Calculated properties

Compound	Symmetry	Theory	Formation energy [eV per atom]
Cd2 Ga1 N4 Ta1	I-42m	DFT-r2SCAN	-0.41